* CCN* dissociation into CN* and C* on the Al/Ni-terminated NiAl(110) surface: harmonic transition-state theory on RPBE//rev-vdW-DF2 log10(k$_{f}$/s⁻¹) at 200 °C -2.3, log10(k$_{f}$/s⁻¹) at 300 °C 0.4, log10(k$_{f}$/s⁻¹) at 400 °C 2.3, log10 of the reverse rate coefficient in s⁻¹ per surface site at 300 °C, for unit coverages of the reacting species 3.9
* COH adsorbed on W(110): r²SCAN+rVV10//rev-vdW-DF2 (remark: the same calculation in rev-vdW-DF2 missed its lab check) E$_{f}$ [CH$_{4}$(g)/H$_{2}$O(g)/H$_{2}$(g) reference] 0.67 eV
* initially bare GaAs(110), after adsorbing 4.4 Cl per nm², reaction Cl(g) → Cl(surface), 1.35 nm² cell: r²SCAN+rVV10 (remark: this method missed its lab check on metals; a rebuilt layer, which a real surface needn't reach) cumulative average reaction energy up to this coverage, starting from zero -3.24 eV
* gas-phase dissociative ionization e⁻ + As(iPr)Cl2 → As(iPr)Cl⁺ + Cl + 2 e⁻: PBE0-D3(BJ)//ωB97X-D3(BJ) (remark: not checked against measurements) thermochemical threshold at 0 K 11.21 eV
* P2O5-SiO2 glass with an atomic ratio Si:P of 8:1 (model composition Si$_{32}$P$_{4}$O$_{74}$), one NH3 molecule: r²SCAN+rVV10 (remark: not checked against measurements; the glass is a bond-switching model; in some cells a lower path may be missing) energy barrier for permeation from the gas phase to the highest saddle point on the most favourable path through the glass, median across 5 simulation cells 0.12 eV, zero-point-corrected permeation barrier (maximum along the most favorable pathway through the glass, referenced to the isolated gas-phase species, median of 5 simulation cells) 0.25 eV, diffusion energy barrier ΔE$_{diff}$ (top of the easiest pathway through the glass, with the lowest-energy site as zero), median value for 5 cells 1.01 eV, diffusion barrier including zero-point energy, from the lowest-energy site to the top of the easiest path through the glass (median over 5 cells) 0.94 eV
* methylated amorphous SiO$_{2}$ with 2.8 Si-CH$_{3}$/nm² and 1.4 OH/nm² (model of SiOCH), reaction Ru(PhEt)(Et-chd) → Ru(PhEt)* + Et-chd (Ru(PhEt)(Et-chd) = (1-ethyl-1,4-cyclohexadiene)(ethylbenzene)ruthenium), A = 1.45 nm², P = 10 Pa: transition-state theory on ωB97M-V//r²SCAN+rVV10 (remark: r2SCAN+rVV10 missed its lab check on sticking probabilities; a lower path may exist; an upper limit; from a constrained structure, not a true saddle; one patch of a glass that a learned potential made; the slab may have a lower form; with estimated vibrations) activation energy for reaction out of the adsorbed state from the Arrhenius equation at 250 °C 1.76 eV, log10 of the forward rate constant from the adsorbed state (s⁻¹) at 250 °C -5.0, log10 of the probability of reaction per gas-surface collision at 250 °C -14.6
* Si substituting for Co at the coincidence interface of B20 CoSi(001) with Ta-terminated WC-type TaN(0001), one antisite in an interface area of 1.54 nm², surface-cell ratio 8:21, relative rotation 0°, mismatch accommodated in TaN (-0.5%, -1.5%): DFT-r2SCAN (remark: not checked against measurements; an idealized interface, with no sites tried inside the TaN; the host has moments that may be an artifact; the interface was relaxed in a higher electronic state; the conductor would break within itself first) free-surface segregation energy from a substitutional site in bulk CoSi (negative if bound) (antisite atom on the TaN fracture surface) -2.81 eV
* third transition state in the aqueous cleavage of the Y-O bond of Y(OH)2(H2O)-OY(OH)2(H2O) (a cluster model of Y2O3) by H2O2 (keeping its O-O bond), 3 further explicit waters, etchant at 1 mol/L, a path on which the metal first binds the new group; at this point: Y-O breaks: ωB97M-V/SMD//B3LYP-D4 Y-O Wiberg bond order (bond to the leaving group) 0.09, net atomic charge of the yttrium centre from intrinsic atomic orbitals 1.51 e, IAO charge on the leaving O -0.87 e